crystal  symmetry  system  theory  remark  result
gaseous Ba(OiPr)2  -  -  PBE0-D3(BJ)  -  Ba-O distance (centre to ligand) 2.253 Å; intrinsic atomic orbital charge on the central Ba 1.94 e; Bader charge on the central Ba 1.58 e
gaseous ZrCl3⁻  -  singlet, anion of: zirconium trichloride  ωB97M-V//ωB97X-D3(BJ)  a ground state's spin is unsure  electronic energy of the triplet relative to the singlet 0.11 eV
rhodium  Fm3̄m  randomly distributed substitutional P on Rh sites, 12.0 per 100 lattice sites  PBEsol  many defects may have changed form on relaxing  shortest distance from P to the nearest P 2.79 Å; shortest distance from P to the nearest Rh 2.23 Å; shortest distance from Rh to the nearest Rh 2.47 Å
gas-phase dissociative ionization e⁻ + GeCl3(OEt) → GeCl2(OEt)⁺ + Cl + 2 e⁻  -  -  B2GP-PLYP-D3(BJ)//ωB97X-D3(BJ)  not checked against measurements  thermochemical threshold energy at 0 K 11.71 eV
an O vacancy near the interface of amorphous Al2O3 on amorphous InGa3Zn2O8  -  4.0 Å into the amorphous Al2O3 from interface 2, at a site bonded to 3 Al  HSE06  one site in one model; this method missed its lab check  isotropic Al-27 hyperfine coupling of the atom with the most spin (charge state +1) 421.1 MHz
a-InGaZnO (In:Ga:Zn = 1:3:6)  -  Zn atom (neighbours O at 1.93, 1.95 and 2.09 Å; nearest metal Ga at 2.68 Å; 4.52 Å from the defect) at an O vacancy holding one H (charge 0; as H on metal; the missing O was bonded to 1 Ga and 3 Zn; nearest metals Ga at 1.8 Å, Zn at 2.0 Å, Zn at 2.0 Å, Zn at 2.6 Å and In at 3.3 Å)  LAK on r2SCAN geometries  a learned potential made the glass; this form is never the stable one in HSE06  net s spin on the atom (in its PAW sphere) 0.009 electrons; net p spin on the atom (in its PAW sphere) 0.031 electrons; net d spin on the atom (in its PAW sphere) 0.032 electrons
clean wurtzite ZnO(101̄0) surface  -  etch step COF2(g) → COF (on 1 O and 1 Zn) + F (on 2 Zn) (COF2 breaking its C-F bond), 1.34 nm² cell  r2SCAN+rVV10  -  zero-point correction to the reaction energy (from the separated reactants to the product) 0.03 eV
bare TiN(100)  -  bis(ethylcyclopentadienyl)ruthenium adsorbed on a full inhibitor layer of N,N-dimethylaniline (bound by PhNMe2 → C8H10N* + ½ H2; 2.2 per nm²), less one molecule per cell,, 1.78 nm² cell  transition-state theory on optB88-vdW//r2SCAN+rVV10  not checked against measurements; its electronic state is in doubt; with estimated vibrations  Arrhenius activation energy of molecular desorption (250 °C) 1.46 eV; log10 of the rate constant of molecular desorption in s⁻¹ (150 °C) 0.8; log10 of the rate constant of molecular desorption in s⁻¹ (250 °C) 4.2; log10 of the rate constant of molecular desorption in s⁻¹ (350 °C) 6.4
decomposition of surface-bound Mo(PF₃)₅ to surface-bound Mo(PF₃)₄ and PF₃ on silicon-terminated Mo₃Si(110)  -  -  harmonic transition-state theory on optB88-vdW//rev-vdW-DF2  the same calculation in rev-vdW-DF2 missed its lab check on barriers  log10 of the backward rate constant in s⁻¹ (300 °C, per site at unit coverages) -2.4
gas-phase ion-pair formation e⁻ + Sn(vinyl) → Sn⁺ + C2H3⁻ + e⁻  -  -  CCSD(T)//ωB97X-D3(BJ)  not checked against measurements  thermochemical threshold energy at 0 K 9.10 eV
electron-impact production of O⁺ from gaseous CuO with neutral Cu and 2 free electrons in the final state  -  -  PBE0-D3(BJ)//ωB97X-D3(BJ)  not checked against measurements  thermochemical threshold energy at 0 K 16.53 eV
gas-phase dissociative ionization e⁻ + HfCpBr → HfBr⁺ + Cp + 2 e⁻  -  -  PBE0-D3(BJ)//ωB97X-D3(BJ)  not checked against measurements; a ground state's spin is unsure  thermochemical threshold energy at 0 K 11.59 eV
gas-phase dissociative ionization e⁻ + AlH2Et → AlH2 + C2H5⁺ + 2 e⁻  -  -  r2SCAN-D4//ωB97X-D3(BJ)  not checked against measurements  thermochemical threshold energy at 0 K 11.22 eV
aqueous [Ga(H₂PO₄)₂(H₂O)₄]⁺ ion  -  octahedral, singlet, ligand bound by 2 phosphoryl O, protonated at phosphoryl O ×4; ligand, in any protonation state: phosphate  B3LYP-D4/C-PCM with 12 explicit outer waters  -  mean bond length from Ga to the ligand's phosphoryl O 1.946 Å; mean bond length from Ga to water 2.029 Å; number of hydrogen bonds donated to the outer waters 9; number of hydrogen bonds accepted from the outer waters 6
Ca-substituted perovskite SrZrO₃ (6 Ca on Sr sites per 8 formula units)  -  one quasi-random cell, stress-free, space group P21/m, pseudocubic axes a ≤ b ≤ c, single domain at 0 K and fixed strain  r2SCAN+rVV10 with PBEsol's Born charges and ε∞  not checked against measurements  permittivity between fields of ±1 MV/cm (along a) 44.4; polarization induced by 1 MV/cm (along a) 3.84 μC/cm²; energy density stored at 1 MV/cm (along a) 1.90 J/cm³
Pt(PF₃)₂/PtSi(011), Si-terminated, axes b < a < c  -  -  rev-vdW-DF2  -  shortest bond from adsorbate Pt to surface Si 2.38 Å; shortest bond from adsorbate Pt to surface Pt 2.88 Å; longest Pt-P bond length within the adsorbate 2.23 Å; F-P bond length within the adsorbate 1.57 Å